[HSE06] complex of H with a Si dangling bond (back-bond atoms: Ge, O, Si) near the interface of HfO₂/SiO₂ on Si₀.₅Ge₀.₅(001) held at the in-plane lattice constant of Si, 0.4 Å into the Si0.5Ge0.5 from interface 4, the lower (001) face of Si0.5Ge0.5 against SiO2 (remark: one site in one model; a lower structure may be missing; this method missed its lab check): binding energy (positive if bound) relative to interstitial H 6.7 Å into the Si0.5Ge0.5 (Fermi level at mid-gap of Si0.5Ge0.5) = 2.77 eV, binding energy (positive if bound) relative to interstitial H 6.7 Å into the Si0.5Ge0.5 (Fermi level at the CBM of Si0.5Ge0.5) = 2.17 eV